Mg₂SCl₂ in P3̄m1, trigonal; HSE06+D3(BJ); V/N: 19.5 Å3/atom